Calculated properties

Compound; Symmetry; Functional; Calculated VBM–CBM gap [eV]
tetragonal TlInSnTe₄; #82; HSE; 1.55